| Compound | Symmetry | System | Functional | Remark | Result | measured |
|---|---|---|---|---|---|---|
| TiSnS4 | P-3m1, #164 | biaxially strained by +1.6% in the (0001) plane | PBE+D3(BJ) | - | minimum optical phonon frequency ω_min at the Γ point (imaginary modes negative) 33.86 1/cm | - |
| ZrSiO4 | Cmmm | at 12 GPa | rigid-ion Morse (force field) | - | minimum optical phonon frequency ω_min at the Γ point (imaginary modes negative) -230.7 1/cm | - |
| Ca2TiSnO6 | P4/mmm, #123 | - | rigid-ion Morse (force field) | - | minimum optical phonon frequency ω_min at the Γ point (imaginary modes negative) 72.53 1/cm | - |
| 3C-SiC | F-43m | +1.5% biaxial strain in the (001) plane | r2SCAN | - | minimum optical phonon frequency ω_min at the Γ point (imaginary modes negative) 775.2 1/cm | - |
| yttrium scandate (YScO3) | P3m1, #156 | in the unit cell of InScO3 | PBEsol | - | minimum optical phonon frequency ω_min at the Γ point (imaginary modes negative) 154.0 1/cm; mean high-frequency relative permittivity 4.800 | - |
| WMoS2Te2 | P-6m2, #187 | -4.5% axial strain along [1-100] at fixed cross-section | rVV10 | - | minimum optical phonon frequency ω_min at the Γ point (imaginary modes negative) 24.99 1/cm | - |
| hexagonal close-packed magnesium | - | biaxially strained by -2% in the (0001) plane | PET-OMAD-S (machine-learned potential) | - | minimum optical phonon frequency ω_min at the Γ point (imaginary modes negative) 133.2 1/cm | - |
| rutile titanium dioxide | P42/mnm, #136 | (001)-plane biaxial strain: +1%, cell clamped out of plane | PBEsol | doubtful | minimum optical phonon frequency ω_min at the Γ point (imaginary modes negative) -73.63 1/cm | - |
| wurtzite InN | P63mc | +3% biaxial strain in the (10-10) plane | SevenNet-l3i5+D3(BJ) (machine-learned potential) | - | minimum optical phonon frequency ω_min at the Γ point (imaginary modes negative) 82.48 1/cm | - |
| wurtzite AlN | P63mc | +0.5% biaxial strain in the (0001) plane | PBEsol | - | minimum optical phonon frequency ω_min at the Γ point (imaginary modes negative) 237.6 1/cm; mean high-frequency relative permittivity 4.576 | unstrained AlN (P63mc): electronic permittivity 4.6 |
| wurtzite cadmium telluride | P63mc, #186 | - | SevenNet-l3i5 (machine-learned potential) | - | minimum optical phonon frequency ω_min at the Γ point (imaginary modes negative) 27.27 1/cm | - |
| rhombohedral GaLaO3 | - | (0001)-plane biaxial strain: +2.4%, cell clamped out of plane | r2SCAN | - | minimum optical phonon frequency ω_min at the Γ point (imaginary modes negative) 55.93 1/cm | - |
| RuCo3Ge2Si2 | Cm, #8 | - | MACE-MPA-0 (machine-learned potential) | - | minimum optical phonon frequency ω_min at the Γ point (imaginary modes negative) 104.7 1/cm | - |
| Sc2GaAlO6 | R3, #146 | - | MACE-MPA-0 (machine-learned potential) | - | minimum optical phonon frequency ω_min at the Γ point (imaginary modes negative) 184.4 1/cm | - |
| Pd2HgAg | C2/m, #12 | - | PET-OMat-S (machine-learned potential) | - | minimum optical phonon frequency ω_min at the Γ point (imaginary modes negative) 83.50 1/cm | - |
| 2H-TaS2 | P63/mmc | - | vdW-DF-C09 | - | minimum optical phonon frequency ω_min at the Γ point (imaginary modes negative) 24.34 1/cm | - |